First-principles data

Calculations on Hf2BN [Cmcm] with PBE yield a volume per atom of 12 A^3/atom.